[r²SCAN-D4//PBE0-D3(BJ)] gas-phase reaction Sn(NH2)(NMe2)3 → Sn(NH2)(NMe2)2 + NMe2 (remark: not checked against measurements): bond dissociation enthalpy at 298 K = 186.2 kJ/mol
[ωB97X-D3(BJ)] gaseous SrBr2⁻, doublet, anion of: strontium dibromide: zero-point energy = 0.027 eV
[transition-state theory on ωB97M-V//r²SCAN+rVV10] amorphous SiO₂ surface bearing 4.1 OH groups per nm², reaction O-[C3H9Si]* + TaCl5 → O-TaCl4* + [C3H9Si]Cl at a full inhibitor layer of (dimethylamino)trimethylsilane (bound by SiMe3(NMe2) + H* → SiC3H9* + C2H7N; 2.8 per nm²), lateral cell area 1.45 nm², under 10 Pa of gas (remark: not checked against measurements; an unconfirmed saddle; one patch of a glass that a learned potential made; the slab has a lower form; with estimated vibrations): log10 of the net rate per site in s⁻¹, ignoring competing reactions (250 °C) = -6.9, log10 of the net rate per site in s⁻¹, ignoring competing reactions (400 °C) = -5.0, log10 of the net rate per site in s⁻¹, ignoring competing reactions (550 °C) = -3.8
[r²SCAN molecular dynamics] bare Pt(111) slab, one impact of a neutral 6.8 eV Xe atom, incident at 30° from the normal, on a line that passes 0.53 Å from Pt at the top and 0.58 Å from Pt 2.3 Å below the top, slab at 0 K, depths below the host's highest atom, negative above it (remark: one trajectory, not a mean): gain in potential energy (at 130.2 fs) = 2.44 eV, gain in potential energy (at 172.2 fs) = 2.47 eV, gain in potential energy (at 208.2 fs) = 3.06 eV, gain in potential energy (at 244.2 fs) = 3.12 eV, gain in potential energy (at 280.2 fs) = 2.69 eV, gain in potential energy (at 322.2 fs) = 2.12 eV
[r²SCAN+rVV10] clean GaAs(001) β2(2×4), reaction Al(CH3)3(g) → Al(CH3)2* + CH3* (dissociative adsorption) at the two atoms of one dimer (bare As and bare As), one of the top dimers, in-plane cell area 2.55 nm²: zero-point correction to the activation barrier (from the adsorbed state) = -0.01 eV, zero-point correction to the transition-state energy (relative to the separated reactants) = 0.06 eV, zero-point correction to the adsorption energy before reaction = 0.07 eV, zero-point correction to the reaction energy (from the separated reactants to the product) = 0.09 eV
[rev-vdW-DF2] otherwise H-covered Si(001)-2×1, band of the rock of GeH3 bonded to Ge (mixed with the rock of GeH3 bonded to Si; 2 modes per cell) at the reacting site after the step Ge2H6(g) → GeH3* + GeH3* (at neighbouring atoms of two dimers in one row (bare Si and bare Ge)), 2.4 nm² cell (remark: the product may have lower forms): harmonic wavenumber (intensity-weighted mean) = 446 cm-1
[transition-state theory on HSE06-D3(BJ)//r²SCAN+rVV10 (no better than guessing on published processes)] Si0.5Ge0.5(100)-(2×1), with one H on each dimer atom versus amorphous SiO2 with 4.1 OH per nm², initial uptake of tricarbonyl(trimethylenemethane)ruthenium with no inhibitor, precursor supplied at 10 Pa (remark: r2SCAN+rVV10 missed its lab check on sticking probabilities; first steps on ideal surfaces, not a film's selectivity; one patch of a glass that a learned potential made; the limits are for a further step that takes 1 s or no time; the reference surface relaxed to a lower form; the slab has a lower form; this approach missed its lab check on selectivity; uptake on H-terminated SiGe is rough): lower limit of log10 of the uptake rate on H-terminated SiGe over that on SiO2 (250 °C) = -7.8, lower limit of log10 of the uptake rate on H-terminated SiGe over that on SiO2 (350 °C) = -6.3, upper limit of log10 of the uptake rate on H-terminated SiGe over that on SiO2 (250 °C) = -5.5, upper limit of log10 of the uptake rate on H-terminated SiGe over that on SiO2 (350 °C) = -2.4
[r²SCAN-D4//ωB97X-D3(BJ)] gas-phase dissociative electron attachment e⁻ + HfCp2(NH2) → HfCp(NH2) + Cp⁻ (remark: not checked against measurements): thermochemical threshold energy at 0 K = 2.97 eV
[r²SCAN+SOC + Boltzmann transport with a constant mean free path] NiSb3 (Im-3), r2SCAN structure (remark: the same calculation in r2SCAN missed its lab check): apparent carrier density from the size of the mean Hall coefficient at 295 K = 0.800 ×10²² cm⁻³, Hall mobility at 295 K per nm of mean free path = 4.35 cm²/(V s)
[r²SCAN+rVV10] amorphous HfO₂ surface bearing 6.7 OH groups per nm², reaction O-H* + SiMe2(NMe2)2 → O-SiMe2(NMe2)* + HNMe2 (SiMe2(NMe2)2 = bis(dimethylamino)dimethylsilane), A = 1.19 nm² per cell (remark: one patch of a glass that a learned potential made): H-N distance at the transition state (a bond that the reaction forms) = 1.61 Å, Si-O distance at the transition state (a bond that the reaction forms) = 2.42 Å, O-H distance at the transition state (a bond that the reaction breaks) = 1.02 Å, Si-N distance at the transition state (a bond that the reaction breaks) = 1.78 Å, lower bound on the transition state's imaginary frequency = 62 cm-1, zero-point correction to the transition-state energy (relative to the separated reactants) = 0.13 eV
[HSE06+rVV10 on r²SCAN+rVV10 geometries] one Ga atom on free-standing nanoporous graphene with a pore made by removing one carbon hexagon, its 6 rim atoms replaced by N (remark: the same calculation in r2SCAN+rVV10 missed its lab check): binding energy (at its deepest site, against the free atom, positive if bound) = 3.63 eV, energy relative to the free atom (at the transition state for passing through) = -3.60 eV, energy relative to an adatom on the pristine sheet (at its deepest site) = -2.63 eV, energy relative to an adatom on the pristine sheet (at the transition state for passing through) = -2.60 eV
[rev-vdW-DF2] the reaction HCO* → CH* + O* on Si-terminated PtSi(011) (axes b < a < c): C-O distance in the transition state (breaking bond) = 2.39 Å, magnitude of the transition state's imaginary frequency (rigid slab) = 236 cm-1, net Bader charge on the adsorbate in the transition state = -2.00 e, zero-point correction to the forward barrier = -0.08 eV
[DFT (r2SCAN)] H_i in a-In-Ga-Zn-O (In:Ga:Zn = 2:1:2), H bound to Zn/In at 1.64/2.05 Å, q = -1, no O closer to H than the one at 2.51 Å (remark: a learned potential made the glass; this method's wavenumbers just missed their lab check): highest harmonic wavenumber of H = 1518 cm-1, Bader charge of H = -0.44 e
[transition-state theory on ωB97M-V//r²SCAN+rVV10] amorphous Al2O3 with 7.2 OH per nm², reaction C8H17S* + H* → OctSH at a full inhibitor layer of 1-octanethiol (bound by OctSH + OH* → C8H17S* + H2O; 4.5 per nm²), 1.11 nm² cell (remark: r2SCAN+rVV10 missed its lab check on layers' densities and losses; one patch of a glass that a learned potential made; the loss may only thin the layer; the saddle may be that of another motion; the slab has a lower form): log10 of the net rate per site in s⁻¹, ignoring competing reactions (150 °C) = -1.2, log10 of the net rate per site in s⁻¹, ignoring competing reactions (250 °C) = 2.6, log10 of the net rate per site in s⁻¹, ignoring competing reactions (350 °C) = 4.5, log10 of the net rate per site in s⁻¹, ignoring competing reactions (450 °C) = 5.8
[DFT (LDA)] HfO₂ (polar orthorhombic Pca2₁) doped with Ca on 6.25% of the cation sublattice and charge-balanced by vacancies on 3.12% of O sites, single-domain (111) epitaxial film at +2% in-plane biaxial strain, single Hf₃₀Ca₂O₆₂ SQS, 1 ∥ long axis, 3 ∥ polarization defined relative to the fluorite phase (remark: not checked against measurements): elastic constant C11 = 307 GPa, elastic constant C22 = 375 GPa, elastic constant C33 = 382 GPa, elastic constant C23 = 126 GPa, elastic constant C13 = 104 GPa, elastic constant C12 = 134 GPa
[r²SCAN+SOC] φ-In₂Ag, r2SCAN-optimized geometry: ballistic conductance per area (across the (001) plane) = 0.795 ×10¹⁵ S/m², ballistic conductance per area (across the (100) plane) = 0.790 ×10¹⁵ S/m², ballistic conductance per area (across the (110) plane) = 0.729 ×10¹⁵ S/m², ballistic conductance per area (across the (101) plane) = 0.762 ×10¹⁵ S/m², ballistic conductance per area (across the (111) plane) = 0.779 ×10¹⁵ S/m²
[r²SCAN+rVV10//rev-vdW-DF2] *CH₃N(CH₂)NH₂ → *CH₃N(CH)NH₂ + *H over Rh(111) (remark: the same calculation in rev-vdW-DF2 missed its lab check; the slab's lower magnetic state isn't used): activation barrier from the adsorbed reactant = 0.60 eV
[PBE0-D3(BJ)//ωB97X-D3(BJ)] gas-phase reaction Si(CH3)3(N(CH3)2) + B(OH)(OSiH3)2 → Si(CH3)3(OB(OSiH3)2) + HN(CH3)2, second reactant: a molecular model of boron's hydroxyl; surface modeled: silica (remark: not checked against measurements; part of the path wasn't followed, so the barrier may be higher): activation enthalpy at 298 K (from separated reactants, singlet path) = 37.8 kJ/mol
[ωB97M-V//PBE0-D3(BJ)] gas-phase reaction [Sb(OMe)3]2 → 2 Sb(OMe)3 (remark: not checked against measurements): dissociation enthalpy at 298 K = 64.4 kJ/mol, Gibbs energy of reaction at 298 K and 1 bar = 1 kJ/mol, Gibbs energy of reaction at 500 K and 1 bar = -44 kJ/mol, Gibbs energy of reaction at 700 K and 1 bar = -87 kJ/mol
[r²SCAN+rVV10//rev-vdW-DF2] sublimation Ga2(C6H14NO)2(tBu)4(s) → Ga2(C6H14NO)2(tBu)4(g) (C6H14NO has SMILES CC(C)(C)NCC[O-]), molecular crystal in the P21/c structure, primitive cell of 2 formula units (remark: the same calculation in rev-vdW-DF2 missed its lab check on differences between like compounds): static sublimation energy (no vibrations) = 167.8 kJ/mol, sublimation enthalpy at 298 K (estimated as the static energy minus 2RT) = 162.8 kJ/mol
[transition-state theory on ωB97M-V//PBE0-D3(BJ)] gas-phase reaction Ba(OEt)2 → Ba(OH)(OEt) + C2H4 (remark: not checked against measurements): log10 of the high-pressure rate constant in s⁻¹ (200 °C) = -14.0, log10 of the high-pressure rate constant in s⁻¹ (300 °C) = -9.1, log10 of the high-pressure rate constant in s⁻¹ (400 °C) = -5.7
[rev-vdW-DF2] 5-layer stack of WSe2 in AbA BcB CbC BaB AcA stacking, atomic planes listed from the bottom, A/B/C for anions and a/b/c for cations (remark: not checked against measurements): mean electrostatic potential at layer 2's atoms minus layer 1's (from the bottom) = -41.9 mV, mean electrostatic potential at layer 3's atoms minus layer 2's (from the bottom) = -1.5 mV, mean electrostatic potential at layer 4's atoms minus layer 3's (from the bottom) = -52.5 mV, mean electrostatic potential at layer 5's atoms minus layer 4's (from the bottom) = -62.0 mV
[ωB97M-V/SMD//B3LYP-D4 with no outer waters] aqueous [Co(CH4N2O)(H2O)5]²⁺, octahedral, quartet, ligand bound by 1 carbonyl O; ligand, in any protonation state: urea: Wiberg bond order from Co to the ligand's carbonyl O = 0.20, lowest Wiberg bond order from Co to water = 0.15, highest Wiberg bond order from Co to water = 0.16
[r²SCAN on r²SCAN+rVV10 geometries] Mo(110)-(2×1) with 0.5 ML of O in threefold hollow sites, O atom (bonded to C, and to 2 Mo of the surface) of intact adsorbed CoCp(CO)2, at a coverage of 0.89/nm²: Bader charge of O (ground state) = -1.15 e, Bader charge of O (with the core hole, counting its charge) = -0.76 e, adsorbate's gain of Bader electrons with the core hole (which overstates the charge transfer) = 0.81